Simulation summary

Compound & Symmetry & System & Theory & Remark & Result \\
\hline
La₄S₄TeSe & C2/m & - & PET-OMAD-S (machine-learned potential) & - & formation energy -1.89 eV/atom \\
Cu₆SnWSe₄S₄ & Imm2 & +0.8% equibiaxial strain in (010) & DFT-PBEsol & without LO-TO splitting & highest zone-center phonon 424 cm-1 \\